Calculated properties

formula; symmetry; case; functional; electron band mass [m_0]
Al8AsPSb6; Amm2; +3.6% shear strain between [001] and [100]; LDA; 0.16
Ge3Si3N8; No. 44; +1.5% shear strain between [001] and [010]; PBE+D3; 0.36
In2GaAlO6; P-6m2; +2% biaxial strain in the (11-20) plane, other dimensions held; PBEsol; 0.21
yttrium monoaluminate (YAlO3); No. 74; -; r2SCAN; 0.77